According to HSE06 hybrid DFT, BiNa2SbO4 (space group C2) has a calculated lowest direct band-gap energy E_dir of 2.027 eV and a directionally averaged hole effective mass (harmonic mean) of 1.129 m0.